Calculated properties

Q: What does DFT-PBEsol give for Ga3Al3As4Sb2 (Cm, monoclinic)?
A: The enthalpy of formation is -0.24 eV per atom.

Task: estimate the hybrid DFT (HSE06) result for Nb4InC2Se (P-6m2, hexagonal) (remark: doubtful: it includes the strain energy of another functional's geometry).
Answer: enthalpy of formation -0.69 eV per atom